Task: estimate the PBEsol result for Li substituting for V (12-fold site) in V5Se4 in I4/m (1 in 15).
Answer: density of states within about 0.4 eV of the Fermi level 0.752 states/eV per atom

Q: What does PBEsol give for BaZn2GeSi in I4mm, #107?
A: The density of states within about 0.4 eV of the Fermi level is 0.192 states/eV per atom.

Q: What does r2SCAN give for Fe2Si in P-3m1, #164 (remark: doubtful)?
A: The density of states within about 0.4 eV of the Fermi level is 0.416 states/eV per atom, the spin polarisation near the Fermi level is 40.52 % and the largest spin moment on one atom is 2.767 μB.

Q: What does r2SCAN give for Pt substituting for W in WAs2 in C2/m (16.7% Pt)?
A: The density of states within about 0.4 eV of the Fermi level is 0.391 states/eV per atom.

Task: estimate the optB88-vdW result for Pt substituting for Ir in Mo3Ir in Pm-3n (1 in 8).
Answer: density of states within about 0.4 eV of the Fermi level 1.089 states/eV per atom

Q: What does PBEsol give for neutral Ge on the Mg site (Ge_{Mg}) in Mg3NiIn3Ge2 in P31m, #157 (periodic cell with 27 atoms)?
A: The density of states within about 0.4 eV of the Fermi level is 0.335 states/eV per atom.

Task: estimate the HSE06 result for PtPd3P in C2/m, #12.
Answer: density of states within about 0.4 eV of the Fermi level 0.304 states/eV per atom

Q: What does PBEsol give for Sb substituting for Ge in GeSi7 in R-3m (under +0.8% of biaxial strain in the (0001) plane ({111} on the underlying cubic axes), 1 in 4)?
A: The density of states within about 0.4 eV of the Fermi level is 0.451 states/eV per atom.